First-principles data

The F_O-v_O associate in monoclinic O₂Zr (charge 0, spin 1/2, on the O site with 4 Zr at a mean 2.21 Å and the O site with 3 Zr at a mean 2.09 Å, about C1 symmetry, nucleus: Zr with 7 O at 2.04 to 2.29 Å, 5.81 Å from the atom with the most spin) was studied in PBEsol on HSE06 geometries (remark: hardly checked against measurements for such a metal; the orbital term is left out, and may be large; the isotropic part lacks core polarization), where its ⁹¹Zr dipolar hyperfine term T (A∥ = a_iso + 2T) equals 0.66 MHz.